* electron-induced heterolysis Co(CO)2(NO)(OH2) → Co(CO)2(OH2)⁺ + NO⁻ in the gas phase: ωB97M-V//ωB97X-D3(BJ) (remark: not checked against measurements; spin-contaminated) Eth (thermochemical, 0 K) 7.40 eV
* gas-phase negative ion formation via e⁻ + MoH3 → MoH2 + H⁻: PBE0-D3(BJ)//ωB97X-D3(BJ) (remark: not checked against measurements) Eth (thermochemical, 0 K) 1.75 eV